{"formula": "hexagonal TiCuAg", "sg": "No. 191", "xc": "LDA", "remark": "doubtful: it includes the strain energy of another functional's geometry", "enthalpy of formation [eV per atom]": 0.04}
{"formula": "In2AsP", "sg": "P4/nmm", "xc": "LDA", "calculated bandgap [eV]": 0.00}
{"formula": "MgCdHg2Se4", "sg": "P4mm", "xc": "BEEF-vdW", "calculated bandgap [eV]": 0.00}
{"formula": "rhombohedral BaPb2Ta2O8", "sg": "No. 160", "xc": "LDA", "conduction-band effective mass [m_e]": 0.93}